* HfZrO4 in Pc, Ta on Hf's site next to Y on Hf's site, polar orthorhombic phase, Hf and Zr in alternate (001) planes, charge 0, atom: Y with 7 O at 2.15 to 2.35 Å, part of the defect: r2SCAN ΔSCF (remark: such values missed their lab check, which had only other elements) Y 3d core-level binding energy shift relative to substitutional Y on the Hf site in charge state -1 0.23 eV, initial-state term of ΔEB(Y 3d) (reference: Y on the Hf site, defect charge -1) 0.23 eV, final-state contribution to the Y 3d core-level shift relative to Y on the Hf site in charge state -1 0.00 eV